Calculated properties

Sr2SbBr in I41/amd / vdW-DF2 / conduction-band effective mass 0.18 m0
Ti2W3C2N3 in P3m1, trigonal / PBEsol / mean density of states in a window of roughly ±0.4 eV centred on EF 0.414 states/eV per atom / degree of spin polarisation around EF -0.09 %
ZrNbV4 in F-43m, Mo substituting for V, 1 in 16 / rMS-RPBEl / mean density of states in a window of roughly ±0.4 eV centred on EF 1.456 states/eV per atom
Hf2Co4Ga3 (010) surface in C2/m, monoclinic, 8.6-Å-thick slab / r2SCAN / E_surf 1.80 J m⁻²
BaSr5N3H3 in P31m, trigonal / PBEsol / isotropic aggregate VS 2.343 km/s / θD from the mean sound velocity 288.1 K
Ga2SnBi2 in I4/mmm, tetragonal / MACE-MPA-0 (machine-learned potential) / volume 27.1 Å³/atom
TaW2ReSe8 in Pmm2, orthorhombic / r2SCAN (remark: doubtful: it includes the strain energy of another functional's geometry) / formation energy from the elements -0.57 eV atom⁻¹
ScCuGe (10-10) surface in P-62m, hexagonal, 22.3-Å-thick slab / HISS / work function 3.03 eV
Mg3Zn5S5Se3 in Pm, P substituting for Se (site 3 of 3), 1 in 6 / MACE-MPA-0 (machine-learned potential) / substitutional energy 1.54 eV
CuGaSiSe4 in I-4, neutral Si vacancy, 35-atom cell, from the pure elements / PBEsol / formation enthalpy 2.39 eV
Ru3Sn2S2 in R-3m, rhombohedral, neutral hydrogen at an interstitial site, 28-atom supercell, elemental reference states / PBEsol / formation enthalpy -0.11 eV
Ti3Ru2Cu in P4/mmm / r2SCAN+SOC / mean density of states in a window of roughly ±0.4 eV centred on EF 0.636 states/eV per atom
scheelite-type HfGeO4, ruthenium atom occupying a hafnium lattice site, site fraction 1/4 / HSEsol (remark: doubtful) / calculated max. energy gap near EF 2.172 eV
Mn3Co2 in C2/m, (100) surface, 8.2 Å film / MEAM (force field) / E_surf 1.73 J m⁻²
Nb / optB88-vdW / mean density of states in a window of roughly ±0.4 eV centred on EF 1.425 states/eV per atom
WTiO4 in P21 / WC (remark: doubtful: it includes the strain energy of another functional's geometry) / formation energy from the elements -2.54 eV atom⁻¹
BaSb2AlGaO7 in R3, rhombohedral / TASK / direction-averaged hole mass mh (harmonic mean) 1.768 m0
AlPS4 in C2/m, monoclinic, 2D sheet, 2-layer-thick film / BLYP+D3 / calculated energy band gap 2.22 eV
InGaZnO4 in R3m / HSEsol / calculated max. energy gap near EF 2.851 eV / calculated HOMO-LUMO gap 2.851 eV; vs experimental value: InGaZnO4 (R-3m): band gap 3.5 eV (single crystal)
In2Al5As5Sb2 in Cm, monoclinic, neutral antimony monovacancy (site 2 of 2), supercell of 42 atoms / TM (remark: doubtful) / total magnetic moment per cell 0.996 μ_B
L12 TiPd3, platinum atom occupying a titanium lattice site, site fraction 1/8 / r2SCAN (remark: doubtful: the average over energy may be far from the value at the Fermi level itself, and can even change the other way) / mean density of states in a window of roughly ±0.4 eV centred on EF 0.479 states/eV per atom
Cs2SrCdAs2 in P-4m2, tetragonal / PBE0 / calculated max. energy gap near EF 1.864 eV / calculated HOMO-LUMO gap 1.864 eV
Hf2PtAl2 in P4/mbm, tetragonal, gallium atom occupying an aluminum lattice site, site fraction 1/16 / r2SCAN+SOC / mean density of states in a window of roughly ±0.4 eV centred on EF 0.351 states/eV per atom
Pd4Cu5 (110) surface in I4/mmm, tetragonal, 5.7-Å-thick slab / r2SCAN+rVV10 / E_surf 2.00 J m⁻²